{"compound": "AuW", "space_group": "Pm-3m", "method": "r2SCAN", "electronic DOS in a window of about ±0.2 eV centered on the Fermi energy [states/eV per atom]": 1.188, "average band velocity magnitude at EF [10⁵ m/s]": 3.828}
{"compound": "AlLaGe2 (001)", "space_group": "Cmcm", "system": "4.7 Å film", "method": "BEEF-vdW", "remark": "doubtful", "electronic DOS in a window of about ±0.2 eV centered on the Fermi energy [states/eV per atom]": 0.431}
{"compound": "Cu2PdY3", "space_group": "P4/mmm", "method": "r2SCAN", "electronic DOS in a window of about ±0.2 eV centered on the Fermi energy [states/eV per atom]": 0.692}
{"compound": "Ni3Pd2Co2", "space_group": "Imm2", "method": "PBEsol", "electronic DOS in a window of about ±0.2 eV centered on the Fermi energy [states/eV per atom]": 1.104, "spin polarization near the Fermi level [%]": -73.74, "Hill-averaged shear modulus GH [GPa]": 98.25, "Young's modulus (Voigt–Reuss–Hill average) [GPa]": 256.4, "maximum site-projected spin moment [μB]": 1.885, "Voigt-Reuss-Hill Poisson ratio ν_VRH": 0.305}
{"compound": "Ga4Ti2Ca (100)", "space_group": "I4/mmm", "system": "3.4 Å film", "method": "LDA", "remark": "doubtful", "electronic DOS in a window of about ±0.2 eV centered on the Fermi energy [states/eV per atom]": 1.152}
{"compound": "Ni2CoMo", "system": "(001)-oriented film, about 8 Å thick ({0001} on the underlying hexagonal axes), with Pt for the outermost Co", "method": "LDA", "electronic DOS in a window of about ±0.2 eV centered on the Fermi energy [states/eV per atom]": 0.794}
{"compound": "Sc2N (11-20)", "space_group": "P6_3mc", "system": "4.8 Å film", "method": "PBEsol", "electronic DOS in a window of about ±0.2 eV centered on the Fermi energy [states/eV per atom]": 1.232}
{"compound": "ZnTa2Ti2 (100)", "space_group": "Fmmm", "system": "5.2 Å film", "method": "r2SCAN", "electronic DOS in a window of about ±0.2 eV centered on the Fermi energy [states/eV per atom]": 1.201}
{"compound": "GaRuMnTa (110)", "space_group": "F-43m", "system": "4.3 Å film", "method": "r2SCAN", "electronic DOS in a window of about ±0.2 eV centered on the Fermi energy [states/eV per atom]": 0.534, "spin polarization near the Fermi level [%]": -23.58, "maximum site-projected spin moment [μB]": 3.347}
{"compound": "Ni4Pt4Fe (110)", "space_group": "I4/mmm", "system": "11.1 Å film", "method": "r2SCAN+rVV10", "electronic DOS in a window of about ±0.2 eV centered on the Fermi energy [states/eV per atom]": 0.786, "spin polarization near the Fermi level [%]": -59.40, "maximum site-projected spin moment [μB]": 3.340}
{"compound": "CoHfAs (100)", "space_group": "Pnma", "system": "9.6 Å film", "method": "PBEsol", "electronic DOS in a window of about ±0.2 eV centered on the Fermi energy [states/eV per atom]": 0.653}
{"compound": "Al2Ru3W (110)", "space_group": "P4/mmm", "system": "8.5 Å film", "method": "LDA", "electronic DOS in a window of about ±0.2 eV centered on the Fermi energy [states/eV per atom]": 0.638}
{"compound": "Bi2Ti6P (10-10)", "space_group": "P-62m", "system": "18.8 Å film", "method": "AM05", "electronic DOS in a window of about ±0.2 eV centered on the Fermi energy [states/eV per atom]": 0.975}
{"compound": "RbCo3O6", "space_group": "C2/m", "method": "PBEsol", "electronic DOS in a window of about ±0.2 eV centered on the Fermi energy [states/eV per atom]": 0.666, "spin polarization near the Fermi level [%]": -90.67, "Hill-averaged shear modulus GH [GPa]": 32.84, "Young's modulus (Voigt–Reuss–Hill average) [GPa]": 85.66, "maximum site-projected spin moment [μB]": 0.526, "Voigt-Reuss-Hill Poisson ratio ν_VRH": 0.304}
{"compound": "Sc6Sn2N", "space_group": "Fm-3m", "system": "(111) surface, 5.1 Å film", "method": "LDA", "electronic DOS in a window of about ±0.2 eV centered on the Fermi energy [states/eV per atom]": 1.435}
{"compound": "TiRuSi", "space_group": "Pnma", "system": "(010) surface, 5.9 Å film", "method": "HSE06", "electronic DOS in a window of about ±0.2 eV centered on the Fermi energy [states/eV per atom]": 0.491}
{"compound": "VPt3", "space_group": "Pm-3m", "system": "(311) surface, 7.0 Å film", "method": "HSE06", "electronic DOS in a window of about ±0.2 eV centered on the Fermi energy [states/eV per atom]": 0.424, "spin polarization near the Fermi level [%]": 30.39, "maximum site-projected spin moment [μB]": 1.895}
{"compound": "Sn5AuSb4", "space_group": "I4/mmm", "method": "r2SCAN+SOC", "electronic DOS in a window of about ±0.2 eV centered on the Fermi energy [states/eV per atom]": 0.505}
{"compound": "AlIn2 (010)", "space_group": "Fddd", "system": "9.7 Å film", "method": "PBEsol", "remark": "doubtful", "electronic DOS in a window of about ±0.2 eV centered on the Fermi energy [states/eV per atom]": 0.402}
{"compound": "niobium(IV) telluride (NbTe2)", "space_group": "P-6m2", "system": "2D sheet, 3 layers", "method": "LDA", "electronic DOS in a window of about ±0.2 eV centered on the Fermi energy [states/eV per atom]": 1.018}
{"compound": "half-Heusler BiNiZr", "method": "SCAN+rVV10", "electronic DOS in a window of about ±0.2 eV centered on the Fermi energy [states/eV per atom]": 0.606, "average band velocity magnitude at EF [10⁵ m/s]": 4.767}
{"compound": "YGe (100)", "space_group": "Pnma", "system": "15.8 Å film", "method": "PBEsol", "electronic DOS in a window of about ±0.2 eV centered on the Fermi energy [states/eV per atom]": 0.637}
{"compound": "Sc4Pd5Ag", "space_group": "P4/mmm", "method": "rev-vdW-DF2", "electronic DOS in a window of about ±0.2 eV centered on the Fermi energy [states/eV per atom]": 0.573}
{"compound": "CaPtGa", "space_group": "P-6m2", "system": "(11-20) surface, 8.6 Å film", "method": "HSE06", "electronic DOS in a window of about ±0.2 eV centered on the Fermi energy [states/eV per atom]": 0.477}